First-principles data

1. clean (2×1)-reconstructed Si0.5Ge0.5(001), reaction SiH4(g) → SiH3* + H* (dissociative adsorption) at the two atoms of one dimer (bare Si and bare Si), 2.46 nm² simulation cell: r²SCAN+rVV10 (remark: one random arrangement of the alloy) d(Si–Si) at the TS (bond formed) 2.79 angstrom, d(H–Si) at the TS (bond formed) 1.61 angstrom, R(Si-H) in the transition-state geometry, bond broken 1.71 angstrom, lower bound on the imaginary mode frequency at the first-order saddle point 177 cm^-1
2. HfCp(NMe2)3 adsorbed on β-Si3N4(0001) with 6.0 OH and 6.0 NH per nm², molecularly adsorbed at 0.67 per nm²: r²SCAN+rVV10 (remark: the surface is metastable, as it has a lower form; at best metastable, as a reacted form is lower in r2SCAN+rVV10) shortest O-H···N hydrogen bond length, from surface H to acceptor N 1.64 angstrom, largest change in Hf-N bond length on adsorption 0.087 angstrom, largest change in Hf-C bond length on adsorption -0.086 angstrom, largest change in C-N bond length on adsorption 0.021 angstrom
3. cod adsorbed on Ir(111), cod: 1,5-cyclooctadiene: optB88-vdW//rev-vdW-DF2 (remark: the same calculation in rev-vdW-DF2 missed its lab check) energy of adsorption (negative = exothermic) -1.95 eV, formation energy ΔEf with respect to gaseous CH4 and H2 6.17 eV
4. β-ZrF4(100) with one added ZrF4 unit, reaction Zr(hfac)2* + 2 F* → ZrF2(hfac)2(g) at the added Zr atom (originally bonded to 6 F), 1.54 nm² cell: r²SCAN+rVV10 (remark: not checked against measurements) ΔE_des of the etch product 2.61 eV
5. gas-phase dissociative ionization e⁻ + Ge(NMe2)4 → Ge(NMe2)3⁺ + NMe2 + 2 e⁻: ωB97M-V//ωB97X-D3(BJ) (remark: not checked against measurements) thermodynamic threshold energy at 0 K 8.73 eV
6. free pair of neutral strontium and osmium atoms, pair energy minus the sum of the isolated-atom energies, lowest state found: scalar-relativistic MP2 (remark: not checked against measurements; lacks spin-orbit coupling, which matters here; far from CCSD(T), as second order isn't enough) pair interaction energy at an interatomic distance of 1.5 Å 18.15 eV, pair interaction energy at an interatomic distance of 1.6 Å 9.895 eV, pair interaction energy at an interatomic distance of 1.8 Å 2.081 eV
7. gas-phase reaction TiCl(OH)3 → TiCl(OH)2 + OH: ωB97M(2)//PBE0-D3(BJ) (remark: not checked against measurements) DH_298 (bond dissociation enthalpy) 434.6 kJ/mol
8. gas-phase dissociative electron attachment e⁻ + GaH3(NMe3) → GaH2(NMe3) + H⁻: ωB97M-V//ωB97X-D3(BJ) (remark: not checked against measurements) thermodynamic threshold energy at 0 K 2.81 eV